* CuS2(100) on Ba2ZnO3(001): r2SCAN+rVV10 shortest interfacial contact distance 1.63 Å, interface dipole potential step ΔV 2.78 eV
* NiSb2(010) on WS2(0001): r2SCAN+rVV10 shortest interfacial contact distance 3.13 Å, interface dipole potential step ΔV -0.07 eV
* PtAl(100) on Si3Ge(110) [diamond structure (100)]: r2SCAN+rVV10 shortest interfacial contact distance 2.36 Å, interface dipole potential step ΔV -0.15 eV
* Pnma ZrGe(001) on I4/mcm BaTe2(101): r2SCAN+rVV10 shortest interfacial contact distance 2.66 Å, interface dipole potential step ΔV -0.46 eV
* Cmcm Zr3AlN(001) on I-42d CuInTe2(103): r2SCAN+rVV10 shortest interfacial contact distance 2.83 Å, interface dipole potential step ΔV -0.99 eV
* Cmcm LaRh(010) on I-42d MgGeP2(110): r2SCAN+rVV10 shortest interfacial contact distance 2.33 Å, interface dipole potential step ΔV -1.68 eV
* P4/mmm MnPt(110) on F-43m InSb(110): r2SCAN+rVV10 shortest interfacial contact distance 2.61 Å, interface dipole potential step ΔV 0.28 eV
* R-3c Fe2O3(0001) on P3121 AlPO4(0001): r2SCAN+rVV10 shortest interfacial contact distance 1.74 Å, interface dipole potential step ΔV -3.86 eV
* AuSn(10-10) on InPS4(100): r2SCAN+rVV10 shortest interfacial contact distance 2.53 Å, interface dipole potential step ΔV -1.22 eV
* ZnGeAs2(100) on Si3Ge(110) [diamond structure (100)], fit 3: r2SCAN+rVV10 shortest interfacial contact distance 2.32 Å
* β-W(100) on Fe2O3(10-11): r2SCAN+rVV10 shortest interfacial contact distance 1.92 Å, interface dipole potential step ΔV -0.04 eV
* Zr(10-11) on LaLuO3(100): r2SCAN+rVV10 shortest interfacial contact distance 2.18 Å, interface dipole potential step ΔV 1.78 eV
* β-W(100) on NdB3O6(10-1): r2SCAN+rVV10 shortest interfacial contact distance 2.15 Å, interface dipole potential step ΔV 1.77 eV
* Pm-3m LaPd3(100) on P63/mmc MnTe(10-10): r2SCAN+rVV10 shortest interfacial contact distance 2.61 Å, interface dipole potential step ΔV -0.29 eV
* P42/n Zr3Ge(110) on I41/a CaZnF4(001): r2SCAN+rVV10 shortest interfacial contact distance 2.19 Å, interface dipole potential step ΔV -0.07 eV
* Ag(111) on AlF3(01-12): r2SCAN+rVV10 shortest interfacial contact distance 2.56 Å, interface dipole potential step ΔV -0.13 eV
* NbGa3(112) on Ca3BN3(110): r2SCAN+rVV10 shortest interfacial contact distance 1.93 Å, interface dipole potential step ΔV 2.33 eV
* P63/mmc Ta2AlC(0001) on P21/m V2O5(001): r2SCAN+rVV10 shortest interfacial contact distance 1.96 Å, interface dipole potential step ΔV -2.05 eV
* NbGe2(10-11) on BeO(10-10): r2SCAN+rVV10 shortest interfacial contact distance 2.18 Å, interface dipole potential step ΔV 0.66 eV
* Pd2Si(0001) on InGaO3(0001): r2SCAN+rVV10 shortest interfacial contact distance 1.65 Å, interface dipole potential step ΔV -0.19 eV
* Hf5Te4(110) on SrO(100): r2SCAN+rVV10 shortest interfacial contact distance 2.08 Å, interface dipole potential step ΔV 3.50 eV
* Pm-3m YAg(110) on Ia-3 Gd2O3(110): r2SCAN+rVV10 shortest interfacial contact distance 2.15 Å, interface dipole potential step ΔV 2.20 eV
* Ti(10-10) on Si3Ge(210) [diamond structure (310)]: r2SCAN+rVV10 shortest interfacial contact distance 2.42 Å, interface dipole potential step ΔV -0.62 eV
* NiAl(110) on CaMg2Sb2(0001): r2SCAN+rVV10 shortest interfacial contact distance 2.45 Å, interface dipole potential step ΔV 1.57 eV